Computed values

Formula, Space group, Case, Functional, Remark, Isotropic HFCC of magnesium-25 [MHz], Axial component b of the ²⁵Mg hyperfine tensor (A∥ = A_iso + 2b) [MHz]
rock-salt MgO, -, "(V_O–Na_Mg) defect complex, charge 0, spin 1/2, about C4v symmetry, nucleus: Mg with 5 O at 2.02 to 2.10 Å, 3.13 Å from the atom with the most spin, mean of 4 alike", r2SCAN on HSE06 geometries, the isotropic part lacks core polarization, -11.7, -1.48
BN, F-43m, "(Mg_B–C_N) defect complex, charge -1, spin 1/2, about C3v symmetry, nucleus: Mg with 3 N at 1.83 Å and 1 C at 1.88 Å, part of the defect, 1.88 Å from the atom with the most spin", HSE06 hybrid DFT, the isotropic part lacks core polarization, -36.6, -6.93
corundum (Al2O3), -, "(Mg_Al–Hf_Al) defect complex, charge -1, spin 1/2, about C3 symmetry, nucleus: Mg with 6 O at 1.96 to 2.13 Å, part of the defect, 2.78 Å from the atom with the most spin", HSE06 hybrid DFT, the isotropic part lacks core polarization, -0.14, -0.40
β-Si3N4, -, "(P_Si–Mg_Si) defect complex, charge 0, spin 1/2, about C1 symmetry, nucleus: Mg with 4 N at 1.92 to 2.00 Å, part of the defect, 2.0 Å from the atom with the most spin", HSE06 hybrid DFT, the isotropic part lacks core polarization, 2.89, -0.18
C, Fd-3m, "(Sn_C–Mg_C) defect complex, charge +1, spin 1/2, about Cs symmetry, nucleus: Mg with 9 C at 1.83 to 2.07 Å and 1 Sn at 2.26 Å, part of the defect, 3.71 Å from the atom with the most spin", HSE06 hybrid DFT, the isotropic part lacks core polarization, 1.77, -1.32
wurtzite ZnO, P63mc, "(Mg_Zn–Cu_Zn) defect complex, charge +1, spin 1, about C1 symmetry, nucleus: Mg with 4 O at 1.95 to 1.97 Å, part of the defect, 3.29 Å from the atom with the most spin", PBEsol on HSE06 geometries, the isotropic part lacks core polarization, 0.35, -0.09
wurtzite GaN, P63mc, "(Mg_Ga–Ca_Ga) defect complex, charge -1, spin 1/2, about Cs symmetry, nucleus: Mg with 4 N at 2.01 to 2.09 Å, part of the defect, 2.09 Å from the atom with the most spin", HSE06 hybrid DFT, the isotropic part lacks core polarization, 3.50, -0.37
monoclinic HfO2, P21/c, "C on O's site next to Mg on Hf's site, charge +1, spin 1/2, on the O site with 3 Hf at a mean 2.08 Å, about C1 symmetry, nucleus: Mg with 6 O at 1.97 to 2.46 Å and 1 C at 2.16 Å, part of the defect, 2.16 Å from the atom with the most spin", DD-PBE0 on HSE06 geometries, the isotropic part lacks core polarization, -14.5, -1.86